Computed values

[ωB97M-V//ωB97X-D3(BJ)] electron-impact dissociative attachment of BF(OH) gas forming B(OH) and F⁻ (remark: not checked against measurements): thermochemical onset at 0 K = 1.61 eV
[r2SCAN+rVV10//rev-vdW-DF2] decomposition of adsorbed CCH2OH to adsorbed CH2C and adsorbed OH on the Co(0001) surface (remark: not checked against measurements): reaction energy E_rxn, non-interacting separate adsorbates = -1.17 eV
[r2SCAN on HSE06 geometries] sinoite (Si2N2O), oxygen–silicon divacancy, charge -3, spin 1/2, about C1 symmetry, nucleus: N with 3 Si at 1.72 to 1.74 Å, 1.74 Å from the atom with the most spin (remark: in a test radical the isotropic part was over 25% off the all-electron value): isotropic ¹⁴N hfcc = 25.0 MHz, dipolar hyperfine coupling T of ¹⁴N (A∥ = A_iso + 2T) = 3.27 MHz
[RPBE ΔSCF on r2SCAN+rVV10 geometries] clean Si-Co-Si trilayer-terminated CoSi2(111), C atom (in C4CoO4; bonded to O and Co, and to Co and Si of the surface) of reacted Co2(CO)8 (split into 2 × C4CoO4 (on Co and Si)), coverage 0.91 per nm² (remark: its lab check passed, but had no case like this; other products may be lower): Fermi-referenced C 1s XPS binding energy calibrated to a single measured peak = 285.41 eV
[HSE] rhombohedral Sb2Te3 (space group R-3m), Zr on Sb's site: closest zirconium–tellurium distance, charge state +1 = 2.90 Å, Zr displacement from the ideal lattice site, charge state +1 = 0.20 Å
[HSE] monoclinic ZrO2 (space group P21/c), Cl on O's site next to a vacancy of O, in its lowest form at each charge (remark: not checked against measurements): change in defect formation energy at -1.5% volumetric strain under hydrostatic deformation, charge state +3, Fermi level at the VBM = 162 meV, change in defect formation energy at +1.5% volumetric strain under hydrostatic deformation, charge state +3, Fermi level at the VBM = -197 meV, formation energy at -2% (001) biaxial strain relative to the unstrained crystal, charge state +3, Fermi level at the valence band maximum = 30 meV, formation energy at +2% (001) biaxial strain relative to the unstrained crystal, charge state +3, Fermi level at the valence band maximum = -299 meV, ΔE^f (q = +3, E_F = E_v, σ ∥ [100], ε = -1%) = 16 meV, ΔE^f (q = +3, E_F = E_v, σ ∥ [100], ε = +1%) = -19 meV
[LAK on r2SCAN geometries] amorphous gallium zinc oxide with an atomic Ga:Zn ratio of 1:5, O atom (bonded to 1 Ga and 2 Zn; 2.93 Å from the defect) at an O vacancy holding one H (charge +1; as H on metal; the missing O was bonded to 1 Ga and 2 Zn; nearest metals Ga at 1.9 Å, Zn at 2.0 Å, Zn at 2.6 Å, Zn at 2.8 Å and Zn at 2.9 Å) (remark: such values missed their lab check; a learned potential made the glass; includes a lasting rearrangement of the glass): ¹⁷O NMR quadrupolar coupling parameter C_Q = 4.12 MHz
[optB88-vdW//r2SCAN+rVV10] bare W(110) slab, dimethylbis(methylcyclopentadienyl)hafnium adsorbed, 1.13 nm² cell (remark: not checked against measurements; crowded by its periodic images; the adsorbed molecule has a nearly broken bond): adsorption energy of the intact molecule, negative when bound = -1.90 eV